* β-Ga$_2$O$_3$(010) slab with a fluorinated surface holding 11.6 F per nm², ligand transfer F* + SiH2Cl2 → Cl* + SiH2FCl, which hands Cl to a top Ga atom (originally bonded to 3 F and 2 O), cell area 1.37 nm²: r²SCAN+rVV10 (remark: the surface is metastable, as it has a lower form) q$_{TS}$(Ga) of the reacting atom (Bader) 2.03 e, q$_{TS}$(F) of the reacting atom (Bader) -0.85 e, q$_{TS}$(Si) of the reacting atom (Bader) 2.93 e, q$_{TS}$(Cl) of the reacting atom (Bader) -0.58 e
* clean GaAs(111)A-2×2, reaction PH3(g) → PH2* + H* (dissociative adsorption; PH2 goes to the Ga atom and H to the As atom) at two bonded surface atoms (bare Ga and bare As), 1.66 nm² cell: r²SCAN+rVV10 Bader atomic charge Q(Ga) of the reacting atom in the transition-state structure 0.72 e, Bader atomic charge Q(As) of the reacting atom in the transition-state structure -0.55 e, Bader atomic charge Q(P) of the reacting atom in the transition-state structure 0.79 e, Bader atomic charge Q(H) of the reacting atom in the transition-state structure 0.02 e